Q: What does r2SCAN on r2SCAN+rVV10 geometries give for intact adsorbed NO on adsorbate-free Mo(110) (coverage 0.89 per nm²)?
A: The work function after adsorption is 4.75 eV.

Q: What does r2SCAN on r2SCAN+rVV10 geometries give for reacted SiH3 (split into SiH (on Ru) and 2 × H (on Ru)) on adsorbate-free Ru(0001) (coverage 0.99 per nm²) (remark: other products may be lower)?
A: The work function after adsorption is 4.94 eV.